Calculated properties

[MACE-MPA-0 (machine-learned potential)] Al5 N2 P2 Sb1 (Cm): Debye characteristic temperature from elastic data = 443.6 K
[HSE06] Ag4 Hf1 Mg1 (Cmmm): Debye characteristic temperature from elastic data = 219.0 K